Simulation summary

According to DFT (r2SCAN), Ba1 Cu8 Mg2 O26 V6 (Pm, no. 6) has an electron density-of-states effective mass of 8.4 m0, an effective density of states for electrons at T = 300 K of 6.1e+20 cm^-3, a gap to the next-higher conduction band in the same spin channel of 0.06 eV, an opposite-spin CB edge relative to the overall CB minimum of 0.07 eV, an effective mass of a hole (m*h) of 3.2 m0 and a hole density-of-states effective mass of 2.1 m0.

According to DFT (r2SCAN), F8 Lu2 Ra1 (C2/m, no. 12) has an electron density-of-states effective mass of 0.52 m0, an effective density of states for electrons at T = 300 K of 9.5e+18 cm^-3, an energy difference between the first and second conduction bands of 0.99 eV, an effective mass of a hole (m*h) of 5.6 m0, a hole density-of-states effective mass of 5.4 m0 and a Nv at 300 K of 3.2e+20 cm^-3.

At the r2SCAN+rVV10 level, Ba6 N1 P1 Sb2 (P21/c, no. 14) shows an electron density-of-states effective mass of 0.76 m0, an effective density of states for electrons at T = 300 K of 1.7e+19 cm^-3, an energy difference between the first and second conduction bands of 0.19 eV, an effective mass of a hole (m*h) of 0.93 m0, a hole density-of-states effective mass of 1.6 m0 and a Nv at 300 K of 4.9e+19 cm^-3.

According to r2SCAN+U+rVV10, Cl8 Rb6 V1 (Fm-3m, no. 225) has an electron density-of-states effective mass of 0.34 m0, an effective density of states for electrons at T = 300 K of 5e+18 cm^-3, a gap to the next-higher conduction band in the same spin channel of 0.69 eV, an opposite-spin CB edge relative to the overall CB minimum of 0.09 eV, an effective mass of a hole (m*h) of 31 m0 and a hole density-of-states effective mass of 18 m0.

At the DFT (r2SCAN) level, F10 Hf2 Sr1 (C2/c, no. 15) shows an electron density-of-states effective mass of 5.5 m0, an effective density of states for electrons at T = 300 K of 3.2e+20 cm^-3, an energy difference between the first and second conduction bands of 0.05 eV, an effective mass of a hole (m*h) of 13 m0, a hole density-of-states effective mass of 11 m0 and a Nv at 300 K of 8.6e+20 cm^-3.

At the DFT (r2SCAN) level, LaHfO2N (lanthanum hafnium oxynitride) (I212121, no. 24) shows an electron density-of-states effective mass of 0.86 m0, an effective density of states for electrons at T = 300 K of 2e+19 cm^-3, an energy difference between the first and second conduction bands of 0.43 eV, an effective mass of a hole (m*h) of 1.3 m0, a hole density-of-states effective mass of 1.7 m0 and a Nv at 300 K of 5.4e+19 cm^-3.

According to r2SCAN+rVV10, C10H20N2NiS4 (P21/c, no. 14) has an electron density-of-states effective mass of 12 m0, an effective density of states for electrons at T = 300 K of 1e+21 cm^-3, an energy difference between the first and second conduction bands of 0.00 eV, an effective mass of a hole (m*h) of 12 m0, a hole density-of-states effective mass of 10 m0 and a Nv at 300 K of 8e+20 cm^-3.

According to r2SCAN+rVV10, C10H17Cl4N3V (P-1, no. 2) has an electron density-of-states effective mass of 15 m0, an effective density of states for electrons at T = 300 K of 1.4e+21 cm^-3, a gap to the next-higher conduction band in the same spin channel of 0.38 eV, a hole density-of-states effective mass of 19 m0, a Nv at 300 K of 2.1e+21 cm^-3 and a spacing between the uppermost valence band and the next one of like spin of 0.93 eV.

According to DFT (r2SCAN), Mg6 O8 Pd1 (Fm-3m, no. 225) has an electron density-of-states effective mass of 1.8 m0, an effective density of states for electrons at T = 300 K of 6.1e+19 cm^-3, an energy difference between the first and second conduction bands of 0.90 eV, an effective mass of a hole (m*h) of 12 m0, a hole density-of-states effective mass of 33 m0 and a Nv at 300 K of 4.8e+21 cm^-3.

According to r2SCAN+rVV10, C10H11Cl4GaN2 (Cmc21, no. 36) has an electron density-of-states effective mass of 13 m0, an effective density of states for electrons at T = 300 K of 1.2e+21 cm^-3, an energy difference between the first and second conduction bands of 0.00 eV, an effective mass of a hole (m*h) of 2.7 m0, a hole density-of-states effective mass of 2.8 m0 and a Nv at 300 K of 1.2e+20 cm^-3.

At the r2SCAN+rVV10 level, C10H4Cl6N2 (C2/c, no. 15) shows an electron density-of-states effective mass of 9.1 m0, an effective density of states for electrons at T = 300 K of 6.8e+20 cm^-3, an energy difference between the first and second conduction bands of 0.00 eV, an effective mass of a hole (m*h) of 2.5 m0, a hole density-of-states effective mass of 4.7 m0 and a Nv at 300 K of 2.5e+20 cm^-3.

At the DFT (r2SCAN) level, LiCa4B3N6 (Im-3m) shows an electron density-of-states effective mass of 0.43 m0, an effective density of states for electrons at T = 300 K of 7e+18 cm^-3, an energy difference between the first and second conduction bands of 0.89 eV, an effective mass of a hole (m*h) of 0.86 m0, a hole density-of-states effective mass of 1.8 m0 and a Nv at 300 K of 5.8e+19 cm^-3.